Zr4Zn2O (Fd-3m) by r²SCAN, for the best-conducting or the mean polarisation (remark: above a zero of ε1 at 0.55 eV that is too damped to count) -> energy of the lowest-lying plasmon mode for the most conducting or the mean polarization 15.84 eV
Pt4HfMg3 (Pmma, No. 51) by r²SCAN, for the best-conducting or the mean polarisation (remark: above a zero of ε1 at 0.64 eV that is too damped to count) -> energy of the lowest-lying plasmon mode for the most conducting or the mean polarization 14.57 eV
CuAsTe (Pnma) by r²SCAN+rVV10, for the best-conducting or the mean polarisation (remark: above a zero of ε1 at 0.35 eV that is too damped to count) -> energy of the lowest-lying plasmon mode for the most conducting or the mean polarization 16.44 eV
AlFe3Y2 (R-3m, No. 166) by r²SCAN, for the best-conducting or the mean polarisation (remark: above a zero of ε1 at 0.31 eV that is too damped to count) -> energy of the lowest-lying plasmon mode for the most conducting or the mean polarization 15.10 eV
Au3Ta (I4/mmm, No. 139) by r²SCAN, for the best-conducting or the mean polarisation (remark: above a zero of ε1 at 1.34 eV that is too damped to count) -> energy of the lowest-lying plasmon mode for the most conducting or the mean polarization 12.10 eV
In2CuSe4 (Fd-3m, No. 227) by r²SCAN+rVV10, for the best-conducting or the mean polarisation -> energy of the lowest-lying plasmon mode for the most conducting or the mean polarization 1.41 eV
Al8Fe3 (C2/c, No. 15) by r²SCAN, for the best-conducting or the mean polarisation (remark: above a zero of ε1 at 0.60 eV that is too damped to count) -> energy of the lowest-lying plasmon mode for the most conducting or the mean polarization 18.51 eV
κ-phase CoW4Hf9 by r²SCAN, for the best-conducting or the mean polarisation (remark: above a zero of ε1 at 1.50 eV that is too damped to count) -> energy of the lowest-lying plasmon mode for the most conducting or the mean polarization 20.42 eV